DFT results

[r2SCAN] Na2HgPb in Cmcm: free-carrier plasma frequency = 2.16 eV, r.m.s. Fermi speed = 4.73 ×10⁵ m/s, λ × ρ0 = 55.4 ×10⁻¹⁶ Ω m², ħω_p,min = 1.07 eV, Drude plasma energy (maximum over directions) = 2.63 eV, product of resistivity and electron mean free path along the most favourable axis = 39.7 ×10⁻¹⁶ Ω m²
[r2SCAN] Zr2MoPd in P4/mmm: free-carrier plasma frequency = 5.09 eV, r.m.s. Fermi speed = 4.74 ×10⁵ m/s, λ × ρ0 = 10.2 ×10⁻¹⁶ Ω m², ħω_p,min = 4.72 eV, Drude plasma energy (maximum over directions) = 5.78 eV, product of resistivity and electron mean free path along the most favourable axis = 8.70 ×10⁻¹⁶ Ω m²
[r2SCAN] Pd5Pt6Ag in Immm: free-carrier plasma frequency = 5.00 eV, r.m.s. Fermi speed = 3.15 ×10⁵ m/s, λ × ρ0 = 7.43 ×10⁻¹⁶ Ω m², ħω_p,min = 4.68 eV, Drude plasma energy (maximum over directions) = 5.35 eV, product of resistivity and electron mean free path along the most favourable axis = 6.66 ×10⁻¹⁶ Ω m²
[r2SCAN] Ni5Pt6Ga in Cmmm: free-carrier plasma frequency = 5.18 eV, r.m.s. Fermi speed = 4.04 ×10⁵ m/s, λ × ρ0 = 9.95 ×10⁻¹⁶ Ω m², ħω_p,min = 5.03 eV, Drude plasma energy (maximum over directions) = 5.48 eV, product of resistivity and electron mean free path along the most favourable axis = 8.57 ×10⁻¹⁶ Ω m²
[r2SCAN] CaMg2Ga6 in P6/mmm: free-carrier plasma frequency = 6.74 eV, r.m.s. Fermi speed = 10.0 ×10⁵ m/s, λ × ρ0 = 11.5 ×10⁻¹⁶ Ω m², ħω_p,min = 5.59 eV, Drude plasma energy (maximum over directions) = 8.59 eV, product of resistivity and electron mean free path along the most favourable axis = 7.59 ×10⁻¹⁶ Ω m²
[r2SCAN] YPt3 in P63/mmc: free-carrier plasma frequency = 4.04 eV, r.m.s. Fermi speed = 3.51 ×10⁵ m/s, λ × ρ0 = 12.0 ×10⁻¹⁶ Ω m², ħω_p,min = 3.90 eV, Drude plasma energy (maximum over directions) = 4.11 eV, product of resistivity and electron mean free path along the most favourable axis = 11.6 ×10⁻¹⁶ Ω m²
[r2SCAN] La5In2Sn2 in Cmce: free-carrier plasma frequency = 1.69 eV, r.m.s. Fermi speed = 2.02 ×10⁵ m/s, λ × ρ0 = 38.3 ×10⁻¹⁶ Ω m², ħω_p,min = 1.52 eV, Drude plasma energy (maximum over directions) = 1.91 eV, product of resistivity and electron mean free path along the most favourable axis = 29.6 ×10⁻¹⁶ Ω m²
[r2SCAN] VFeGaC in P-3m1: free-carrier plasma frequency = 1.96 eV, r.m.s. Fermi speed = 2.06 ×10⁵ m/s, λ × ρ0 = 28.9 ×10⁻¹⁶ Ω m², ħω_p,min = 1.16 eV, Drude plasma energy (maximum over directions) = 2.26 eV, product of resistivity and electron mean free path along the most favourable axis = 22.1 ×10⁻¹⁶ Ω m²
[r2SCAN] Y2Sc5Ni2 in Cmce: free-carrier plasma frequency = 1.84 eV, r.m.s. Fermi speed = 1.80 ×10⁵ m/s, λ × ρ0 = 28.7 ×10⁻¹⁶ Ω m², ħω_p,min = 1.34 eV, Drude plasma energy (maximum over directions) = 2.10 eV, product of resistivity and electron mean free path along the most favourable axis = 23.1 ×10⁻¹⁶ Ω m²
[r2SCAN] Sr3Au3Zn8 in Immm: free-carrier plasma frequency = 4.61 eV, r.m.s. Fermi speed = 6.42 ×10⁵ m/s, λ × ρ0 = 16.0 ×10⁻¹⁶ Ω m², ħω_p,min = 4.20 eV, Drude plasma energy (maximum over directions) = 5.03 eV, product of resistivity and electron mean free path along the most favourable axis = 13.1 ×10⁻¹⁶ Ω m²
[r2SCAN] AlTa4S8 in F-43m: free-carrier plasma frequency = 1.57 eV, r.m.s. Fermi speed = 2.02 ×10⁵ m/s, λ × ρ0 = 41.8 ×10⁻¹⁶ Ω m²
[r2SCAN] MgRu2Ga2 in P4/mbm: free-carrier plasma frequency = 1.83 eV, r.m.s. Fermi speed = 3.41 ×10⁵ m/s, λ × ρ0 = 51.0 ×10⁻¹⁶ Ω m², ħω_p,min = 1.80 eV, Drude plasma energy (maximum over directions) = 1.90 eV, product of resistivity and electron mean free path along the most favourable axis = 44.4 ×10⁻¹⁶ Ω m²
[r2SCAN] Ac2Fe2Ge2C in C2/m: free-carrier plasma frequency = 0.92 eV, r.m.s. Fermi speed = 2.61 ×10⁵ m/s, λ × ρ0 = 160 ×10⁻¹⁶ Ω m², ħω_p,min = 0.76 eV, Drude plasma energy (maximum over directions) = 1.02 eV, product of resistivity and electron mean free path along the most favourable axis = 136 ×10⁻¹⁶ Ω m²
[r2SCAN] Sc2Cu2Si3 in Cmcm: free-carrier plasma frequency = 2.90 eV, r.m.s. Fermi speed = 4.45 ×10⁵ m/s, λ × ρ0 = 28.0 ×10⁻¹⁶ Ω m², ħω_p,min = 1.97 eV, Drude plasma energy (maximum over directions) = 3.35 eV, product of resistivity and electron mean free path along the most favourable axis = 20.7 ×10⁻¹⁶ Ω m²
[r2SCAN] ScZrAu6 in Pmm2: free-carrier plasma frequency = 4.11 eV, r.m.s. Fermi speed = 5.50 ×10⁵ m/s, λ × ρ0 = 17.3 ×10⁻¹⁶ Ω m², ħω_p,min = 3.73 eV, Drude plasma energy (maximum over directions) = 4.77 eV, product of resistivity and electron mean free path along the most favourable axis = 13.3 ×10⁻¹⁶ Ω m²
[r2SCAN] Sc6RuCu5 in Cmmm: free-carrier plasma frequency = 4.54 eV, r.m.s. Fermi speed = 4.32 ×10⁵ m/s, λ × ρ0 = 10.9 ×10⁻¹⁶ Ω m², ħω_p,min = 4.24 eV, Drude plasma energy (maximum over directions) = 4.84 eV, product of resistivity and electron mean free path along the most favourable axis = 9.97 ×10⁻¹⁶ Ω m²
[r2SCAN] Y2ScPt7P3 in I-4m2: free-carrier plasma frequency = 3.19 eV, r.m.s. Fermi speed = 4.36 ×10⁵ m/s, λ × ρ0 = 23.8 ×10⁻¹⁶ Ω m², ħω_p,min = 1.91 eV, Drude plasma energy (maximum over directions) = 3.67 eV, product of resistivity and electron mean free path along the most favourable axis = 18.0 ×10⁻¹⁶ Ω m²
[r2SCAN] Rh2InSn in P4/mmm: free-carrier plasma frequency = 5.83 eV, r.m.s. Fermi speed = 7.03 ×10⁵ m/s, λ × ρ0 = 11.2 ×10⁻¹⁶ Ω m², ħω_p,min = 4.89 eV, Drude plasma energy (maximum over directions) = 7.37 eV, product of resistivity and electron mean free path along the most favourable axis = 7.36 ×10⁻¹⁶ Ω m²
[r2SCAN] SrZnGa in C2/m: free-carrier plasma frequency = 3.81 eV, r.m.s. Fermi speed = 5.19 ×10⁵ m/s, λ × ρ0 = 19.5 ×10⁻¹⁶ Ω m², ħω_p,min = 2.89 eV, Drude plasma energy (maximum over directions) = 4.22 eV, product of resistivity and electron mean free path along the most favourable axis = 15.9 ×10⁻¹⁶ Ω m²
[r2SCAN] Sr2IrSnN in P4/mmm: free-carrier plasma frequency = 4.44 eV, r.m.s. Fermi speed = 5.24 ×10⁵ m/s, λ × ρ0 = 15.4 ×10⁻¹⁶ Ω m², ħω_p,min = 4.08 eV, Drude plasma energy (maximum over directions) = 5.08 eV, product of resistivity and electron mean free path along the most favourable axis = 13.8 ×10⁻¹⁶ Ω m²
[r2SCAN] YCoSiN in P4/nmm: free-carrier plasma frequency = 3.41 eV, r.m.s. Fermi speed = 3.69 ×10⁵ m/s, λ × ρ0 = 16.9 ×10⁻¹⁶ Ω m², ħω_p,min = 3.40 eV, Drude plasma energy (maximum over directions) = 3.43 eV, product of resistivity and electron mean free path along the most favourable axis = 16.0 ×10⁻¹⁶ Ω m²
[r2SCAN] BaAl2Si2 in I4/mmm: free-carrier plasma frequency = 6.28 eV, r.m.s. Fermi speed = 10.6 ×10⁵ m/s, λ × ρ0 = 14.7 ×10⁻¹⁶ Ω m², ħω_p,min = 2.00 eV, Drude plasma energy (maximum over directions) = 7.56 eV, product of resistivity and electron mean free path along the most favourable axis = 10.4 ×10⁻¹⁶ Ω m²
[r2SCAN] Cs5Cd2Tl11 in Amm2: free-carrier plasma frequency = 2.09 eV, r.m.s. Fermi speed = 5.28 ×10⁵ m/s, λ × ρ0 = 69.9 ×10⁻¹⁶ Ω m², ħω_p,min = 0.51 eV, Drude plasma energy (maximum over directions) = 3.50 eV, product of resistivity and electron mean free path along the most favourable axis = 26.5 ×10⁻¹⁶ Ω m²
[r2SCAN] La2Ni4In3 in Cmce: free-carrier plasma frequency = 2.86 eV, r.m.s. Fermi speed = 3.04 ×10⁵ m/s, λ × ρ0 = 19.9 ×10⁻¹⁶ Ω m², ħω_p,min = 2.17 eV, Drude plasma energy (maximum over directions) = 3.20 eV, product of resistivity and electron mean free path along the most favourable axis = 16.5 ×10⁻¹⁶ Ω m²
[r2SCAN] Pd2Au3Sn2 in C2/m: free-carrier plasma frequency = 5.88 eV, r.m.s. Fermi speed = 9.72 ×10⁵ m/s, λ × ρ0 = 14.4 ×10⁻¹⁶ Ω m², ħω_p,min = 5.26 eV, Drude plasma energy (maximum over directions) = 6.40 eV, product of resistivity and electron mean free path along the most favourable axis = 12.1 ×10⁻¹⁶ Ω m²
[r2SCAN] CoRh2Ga3 in P4/mmm: free-carrier plasma frequency = 4.03 eV, r.m.s. Fermi speed = 5.42 ×10⁵ m/s, λ × ρ0 = 18.5 ×10⁻¹⁶ Ω m², ħω_p,min = 3.97 eV, Drude plasma energy (maximum over directions) = 4.05 eV, product of resistivity and electron mean free path along the most favourable axis = 18.0 ×10⁻¹⁶ Ω m²
[r2SCAN] ZrNbAg in P4/nmm: free-carrier plasma frequency = 4.79 eV, r.m.s. Fermi speed = 4.55 ×10⁵ m/s, λ × ρ0 = 10.2 ×10⁻¹⁶ Ω m², ħω_p,min = 3.95 eV, Drude plasma energy (maximum over directions) = 5.16 eV, product of resistivity and electron mean free path along the most favourable axis = 8.62 ×10⁻¹⁶ Ω m²
[r2SCAN] La2Ru2Si2B in C2/m: free-carrier plasma frequency = 2.61 eV, r.m.s. Fermi speed = 3.36 ×10⁵ m/s, λ × ρ0 = 26.0 ×10⁻¹⁶ Ω m², ħω_p,min = 1.81 eV, Drude plasma energy (maximum over directions) = 3.20 eV, product of resistivity and electron mean free path along the most favourable axis = 18.0 ×10⁻¹⁶ Ω m²
[r2SCAN] BaPt3Au2 in P6/mmm: free-carrier plasma frequency = 3.89 eV, r.m.s. Fermi speed = 4.39 ×10⁵ m/s, λ × ρ0 = 17.6 ×10⁻¹⁶ Ω m², ħω_p,min = 3.51 eV, Drude plasma energy (maximum over directions) = 4.56 eV, product of resistivity and electron mean free path along the most favourable axis = 13.8 ×10⁻¹⁶ Ω m²
[r2SCAN] Y6Sc2Ag in P42/mnm: free-carrier plasma frequency = 1.51 eV, r.m.s. Fermi speed = 1.54 ×10⁵ m/s, λ × ρ0 = 35.5 ×10⁻¹⁶ Ω m², ħω_p,min = 1.25 eV, Drude plasma energy (maximum over directions) = 1.93 eV, product of resistivity and electron mean free path along the most favourable axis = 23.3 ×10⁻¹⁶ Ω m²
[r²SCAN+rVV10] La4PTe3 in I4/mmm: free-carrier plasma frequency = 4.08 eV, r.m.s. Fermi speed = 6.54 ×10⁵ m/s, λ × ρ0 = 19.9 ×10⁻¹⁶ Ω m², ħω_p,min = 3.01 eV, Drude plasma energy (maximum over directions) = 4.52 eV, product of resistivity and electron mean free path along the most favourable axis = 16.5 ×10⁻¹⁶ Ω m²
[r2SCAN] Ca2Au3InAl4 in P-4m2: free-carrier plasma frequency = 5.51 eV, r.m.s. Fermi speed = 7.73 ×10⁵ m/s, λ × ρ0 = 12.8 ×10⁻¹⁶ Ω m², ħω_p,min = 4.37 eV, Drude plasma energy (maximum over directions) = 6.00 eV, product of resistivity and electron mean free path along the most favourable axis = 10.8 ×10⁻¹⁶ Ω m²